Computed values

Interstitial H in zinc-blende AlAs (space group F-43m) (charge +1, no free-carrier scattering, 1e20 defects/cm³) was studied in r2SCAN + T-matrix and Boltzmann transport (remark: this method missed its lab check on dopants that give free carriers; the defect's scattering is probably a little low; rough, as an atom is too loosely held to be harmonic), where its average inverse phonon lifetime due to defects at 0.5 THz equals 0.078 ns⁻¹, its average inverse phonon lifetime due to defects at 1 THz equals 2.0 ns⁻¹, its average inverse phonon lifetime due to defects at 1.5 THz equals 36 ns⁻¹, its average inverse phonon lifetime due to defects at 2 THz equals 140 ns⁻¹, its average inverse phonon lifetime due to defects at 3 THz equals 58 ns⁻¹ and its average inverse phonon lifetime due to defects at 4 THz equals 34 ns⁻¹. SiH(SiH3)2-H + NH3 (Si-H cleavage in water, Si cluster model) (3 additional explicit water molecules, 1 M etchant, direct pathway without adduct formation) was studied in r2SCAN-D4/SMD//B3LYP-D4 (remark: this method missed its lab check; the change with temperature is unreliable; rough, as its top isn't a saddle), where its log10 of the pseudo-first-order Eyring rate constant per bond in s⁻¹ at 80 °C and 1 mol/L etchant equals -11.7. the gas-phase dissociative ionization e⁻ + GeH2MeCl → GeHMeCl + H⁺ + 2 e⁻ was studied in ωB97M-V//ωB97X-D3(BJ) (remark: not checked against measurements), where its thermochemical threshold at 0 K equals 16.94 eV. Within optB88-vdW//rev-vdW-DF2, the elementary step SiH3I* → SiH3* + I* on the Ni-terminated (100) surface of δ-Ni2Si (axes b < a < c) (remark: the same calculation in rev-vdW-DF2 missed its lab check; it probably has a faster way to split) is found to have an activation barrier relative to the adsorbed reactant of 0.30 eV and a transition-state energy referenced to the vapor-phase reactant of -1.82 eV. Within DFT-PBEsol, the polar Pca2₁ phase of HfO2 with 3.12 cat.% Sr and compensating vacancies on 1.56% of O sites ((111) film, -3% epitaxial strain, one Hf31SrO63 SQS supercell) (remark: not checked against measurements) is found to have a calculated band gap Eg (counting any defect levels) of 3.68 eV. Within DD-PBE0 on HSE06 geometries, a Cu_Si center in 4H-carborundum (4H polytype, charge -1, spin 1, on the hexagonal site of Si, about C3v symmetry, nucleus: Si with 4 C at 1.82 to 1.90 Å, 3.04 Å from the atom with the most spin, mean of 3 alike) (remark: not fully relaxed) is found to have a spin-up minus spin-down electron count in the atom's Voronoi cell of 0.008 electrons. GaLuPd (space group Pnma, #62) (r2SCAN cell and atomic positions, with c > a > b) was studied in r2SCAN + spin-orbit coupling, where its G/A (ballistic) across (111) equals 0.564 ×10¹⁵ S/m². Within DFT-HSE06, Ga on As's site in zinc-blende GaAs (space group F-43m) (charge -1, spin 1/2, about C3v symmetry, nucleus: As with 4 Ga at 2.45 to 2.46 Å, 4.1 Å from the atom with the most spin, mean of 3 alike) is found to have a quadrupole coupling constant e²qQ/h of ⁷⁵As of 15.5 MHz, a η_EFG of 0.31, a spin-up minus spin-down electron count in the atom's Voronoi cell of 0.046 electrons, an integrated s spin density inside the atomic PAW sphere of 0.002 electrons, a site-projected net spin of p character (PAW sphere) of 0.023 electrons and a Nd↑ − Nd↓ in the atom's PAW sphere of 0.001 electrons. Within RPBE//rev-vdW-DF2, the reaction RuCp2(g) + 2.024 Al(CH3)3(g) → RuAl(s) + 1.024 Al(CH3)2Cp(g) + 4/3 CpH(g) + 47/21 CH4(g) (remark: this method missed its lab check, putting depositions too far uphill) is found to have an electronic energy of reaction of -1.86 eV, a Gibbs free energy change at 200 °C for gaseous reactants and products each at 1 bar of -2.52 eV, a Gibbs free energy change at 300 °C for gaseous reactants and products each at 1 bar of -2.67 eV and a Gibbs free energy change at 400 °C for gaseous reactants and products each at 1 bar of -2.80 eV. an isolated pair of neutral S and Re atoms (lowest electronic state found, classical scattering by the repulsive part of the potential, by centre-of-mass energy) was studied in scalar-relativistic PBE0 (remark: not checked against measurements), where its σMT(E = 100 eV) equals 4.01 Å², its σMT(E = 300 eV) equals 2.52 Å², its σMT(E = 1000 eV) equals 1.34 Å² and its σMT(E = 3000 eV) equals 0.690 Å². gaseous Co(SiH2Cl)(tmeda)Cl (tmeda: tetramethylethylenediamine) was studied in PBE0-D3(BJ)//ωB97X-D3(BJ), where its energy of the doublet relative to the quartet equals 46.0 kJ/mol. gaseous Si(NEtMe)(OMe)3 (name: (ethylmethylamino)trimethoxysilane) was studied in binary-encounter-Bethe (BEB) theory on Hartree-Fock orbitals with an ωB97M-V threshold (remark: not checked against measurements), where its total electron impact ionisation cross-section at 70 eV equals 24.7 Å², its total electron impact ionisation cross-section at 100 eV equals 24.7 Å², its total electron impact ionisation cross-section at 200 eV equals 20.2 Å², its total electron impact ionisation cross-section at 500 eV equals 12.1 Å² and its total electron impact ionisation cross-section at 1000 eV equals 7.41 Å². A Sb_Al center in aluminium nitride (defect charge q = 0, n_def = 1 × 10^20 cm^-3, orientation-averaged) was studied in r2SCAN + T-matrix and Boltzmann transport (remark: this method missed its lab check), where its relative decrease in lattice thermal conductivity κL at 300 K equals 70 % and its 1/κ_defective − 1/κ_pristine at 300 K equals 6.9 m K/kW. La/Ta co-doped tetragonal Hf0.5Zr0.5O2 (P42/nmc) with 6.25% La and 6.25% Ta on the cation sites (fully relaxed Hf14Zr14La2Ta2O64 supercell, one special quasi-random structure) was studied in HSE06 on r2SCAN+rVV10 geometries (remark: not checked against measurements), where its calculated band gap Eg (counting any defect levels) equals 5.45 eV. An O atom (bonded to 3 In and 1 Zn; 2.80 Å from the defect) at interstitial H (charge -1; as H on metal; nearest metals Zn at 1.6 Å, Zn at 1.7 Å, Zn at 2.9 Å, Zn at 3.1 Å and In at 3.3 Å) in amorphous InGaZnO4 of low density (5.53 g/cm³) was studied in HSE06 on r2SCAN geometries (remark: such values missed their lab check; a learned potential made the glass; usually not the lowest form at this charge), where its ¹⁷O quadrupolar coupling constant C_Q equals 1.96 MHz. Within PBEsol ΔSCF on r2SCAN geometries, a S_O-Cu_i pair in quartz (silicon(IV) oxide) (space group P3221, #154) (charge +1, atom: Cu with 3 O at 1.97 to 2.30 Å and 1 S at 2.13 Å, part of the defect) (remark: such values missed their lab check, which had only other elements) is found to have a Cu 2p core-level binding energy shift relative to interstitial Cu in charge state +1 of 0.00 eV.